Computed values

With DFT-r2SCAN, we obtain for the (001) surface plane of beta-As2Th (terminated by As over Th) a surface formation energy of 0.75 J m-2.

Calculations on the (001) surface plane of Cu2FeS4Sn [I-42m] (terminated by half a layer of Cu over 2 S, from the bulk band edges) with DFT-HSE06 yield a conduction band minimum below the vacuum level of 4.01 eV.

Calculations on a F_O center in GaI3O9 [P63] (Wyckoff 6c, x = 0.05, y = 0.22, z = 0.89) with DD-RSH-CAM yield a (+1/-1) charge transition level above the VBM of 3.57 eV and a (+1/-1) charge transition level below the CBM of 2.72 eV.

Calculations on O vacancy in Sr3ZnPtO6 [R-3c] (in the growth that favours it most) with r2SCAN with HSE06 band edges (remark: further charges may be stable) yield a formation energy E_f of the defect with charge +2 for a Fermi level at the top of the valence band of -0.18 eV, a formation energy E_f of the defect with charge +1 for a Fermi level at the top of the valence band of 0.20 eV and a formation energy E_f of the defect with charge 0 for a Fermi level at the top of the valence band of 1.54 eV.

With r2SCAN+U, we obtain for a neutral O vacancy in NiP4O11 [P21/c] (site 4e at 0.25 0.07 0.13, O-rich) a change in net magnetic moment of 0.0 μB.

With r2SCAN+rVV10 with HSE06 band edges, we obtain for interstitial H in CsAg5Te3 [P42/mnm] a (+1/0) charge transition level above the VBM of 0.51 eV and a (+1/0) charge transition level below the CBM of 0.01 eV.

Calculations on a V_Zr center in B2K2O6Zr [R-3m] (under the most favorable growth conditions for the defect) with r2SCAN with HSE06 band edges yield a formation energy E_f of the defect with charge -2 for a Fermi level at the top of the valence band of 10.35 eV, a formation energy E_f of the defect with charge -3 for a Fermi level at the top of the valence band of 12.23 eV and a formation energy E_f of the defect with charge -4 for a Fermi level at the top of the valence band of 15.16 eV.

Calculations on the (10-12) surface of BaPt2O6 [P-31m] (ending in half a plane of BaO2 over O) with DFT-r2SCAN yield a mean tensile surface stress (τ11 + τ22)/2 of 0.0 N/m.